Computed values

Formula & Space group & Case & Method & Remark & Result \\
\hline
zinc-blende SiGe & F-43m & Ga on Si's site next to interstitial H, an ordered alloy, charge 0, Cs symmetry & RPBE at r2SCAN's lattice & - & bond length H-Ge (at the defect, 64-site cell, one k-point) 1.598 Å \\
diamond-cubic Ge & Fd-3m & vacancy of Ge next to interstitial H, at the measured lattice, charge -3, C3v symmetry & r²SCAN & the cell may be too small & bond length H-Ge (at the defect, 64-site cell, one k-point) 1.548 Å; net spin moment 0 μB \\
monoclinic Ga$_{2}$O$_{3}$ & - & complex formed by substitutional Ge on the Ga site and interstitial H, charge state 0, 4-fold coordinated Ga site, C1 symmetry & PBEsol at r2SCAN's lattice & - & bond length H-Ge (at the defect) 1.588 Å \\